DFT results

Calculations on the reaction Ru(C6H6)(tmm)* → Ru(tmm)* + C6H6* on Ru(0001) precovered with 10.1 H per nm² (1.59 nm² cell, tmm: trimethylenemethane) with optB88-vdW//rev-vdW-DF2 (remark: the same calculation in rev-vdW-DF2 missed its lab check on clean surfaces' barriers; the search may have missed a lower arrangement of the layer; the clean surface's value is doubtful; DFT didn't follow the whole path) yield a ΔΔE_TS (covered − clean, each vs. gas phase) of 0.08 eV.

With optB88-vdW//rev-vdW-DF2, we obtain for the dissociation of adsorbed Ir(CH₂CHCH₂)₃ into adsorbed Ir(CH₂CHCH₂)₂(CH₂CCH₂) and H on O-precovered Ir(211) (7.7 O atoms per nm²) (1.82 nm² cell) (remark: the same calculation in rev-vdW-DF2 missed its lab check on clean surfaces' barriers; it binds differently on the clean surface) a ΔΔE_TS (covered − clean, each vs. gas phase) of 3.31 eV.